First-principles data

Q: What does DFT-PBEsol give for ScSbO₄ (space group Cmmm, No. 65) (ε_[010] = -1.6%, uniaxial)?
A: The E_strain is 3.081 meV/atom and the tension-positive uniaxial stress is -4.908 GPa.

Task: estimate the r2SCAN+D4 result for AlInO₂ (aluminum indium oxide) (space group I4mm, No. 107) (under uniaxial strain of +2% in the [110] direction, other dimensions fixed).
Answer: E_strain 5.291 meV/atom and tension-positive uniaxial stress 5.666 GPa

Task: estimate the PET-MAD-S 1.6 (machine-learned potential) result for beryllium monosulfide (space group P4₂/mnm, No. 136) (ε_biax = +4.5% in the (001) plane).
Answer: E_strain 32.15 meV/atom and average in-plane stress (σxx + σyy)/2 (tensile > 0) 7.284 GPa

Q: What does r2SCAN+D3(BJ) give for ZrP₂O₆F₂ (space group P-3m1, No. 164) (ε_biax = +2% in the (0001) plane)?
A: The E_strain is 6.351 meV/atom and the average in-plane stress (σxx + σyy)/2 (tensile > 0) is 3.807 GPa.

Q: What does DFT-PBEsol give for cesium hexafluoroaurate(V) (space group R-3m, No. 166) (ε_biax = -0.5% in the (0001) plane)?
A: The E_strain is 0.087 meV/atom and the average in-plane stress (σxx + σyy)/2 (tensile > 0) is -0.147 GPa.

Q: What does PET-OMat-S (machine-learned potential) give for Ba3FeBi2O9 (space group P-3m1) (+4.5% shear strain between [11-20] and [1-100])?
A: The E_strain is 6.231 meV/atom and the σ_shear is 2.828 GPa.

Task: estimate the MACE-MPA-0 (machine-learned potential) result for Rb2Li2ThO4 (space group C2/m) (+0.75% biaxial strain in the (010) plane).
Answer: E_strain 0.673 meV/atom and average in-plane stress (σxx + σyy)/2 (tensile > 0) 0.843 GPa

Q: What does DFT-r2SCAN give for Tl₂SiSe₃ (space group P-1, No. 2) (ε_biax = -2.4% in the (001) plane)?
A: The E_strain is 3.460 meV/atom and the average in-plane stress (σxx + σyy)/2 (tensile > 0) is -0.804 GPa.

Task: estimate the DFT-r2SCAN result for Mg3ZnO4 (space group R-3m) (+1.6% uniaxial strain along [1-100]).
Answer: E_strain 2.047 meV/atom and tension-positive uniaxial stress 4.531 GPa

Q: What does PET-OMAD-S (machine-learned potential) give for MgHgGe₂As₄ (space group I-4, No. 82) (ε_[001] = +1.2%, uniaxial)?
A: The E_strain is 0.432 meV/atom and the tension-positive uniaxial stress is 0.477 GPa.

Q: What does DFT-r2SCAN give for rock-salt silver monochloride (space group Fm-3m, No. 225) (under uniaxial strain of +1.6% in the [111] direction, other dimensions fixed)?
A: The E_strain is 0.973 meV/atom and the tension-positive uniaxial stress is 0.907 GPa.

Q: What does DFT-PBEsol give for TaNbAs4 (space group Cm) (+3% uniaxial strain along [001])?
A: The E_strain is 11.79 meV/atom and the tension-positive uniaxial stress is 7.004 GPa.

Q: What does PET-OMAD-S (machine-learned potential) give for MgS2 (space group Pa-3) (+2% biaxial strain in the (001) plane)?
A: The E_strain is 5.745 meV/atom and the average in-plane stress (σxx + σyy)/2 (tensile > 0) is 2.387 GPa.

Task: estimate the r2SCAN+rVV10 result for SrLaAuSTe₂ (space group Cmcm, No. 63) (ε_biax = +1.6% in the (001) plane).
Answer: E_strain 4.257 meV/atom and average in-plane stress (σxx + σyy)/2 (tensile > 0) 1.435 GPa

Task: estimate the DFT-r2SCAN result for KMgPCl₆ (space group P312, No. 149) (ε_biax = +1.2% in the (10-10) plane).
Answer: E_strain 0.568 meV/atom and average in-plane stress (σxx + σyy)/2 (tensile > 0) 0.273 GPa

Task: estimate the SevenNet-l3i5 (machine-learned potential) result for antiperovskite tetracobalt nitride (ε_biax = +1.6% in the (001) plane).
Answer: E_strain 3.615 meV/atom and average in-plane stress (σxx + σyy)/2 (tensile > 0) 3.598 GPa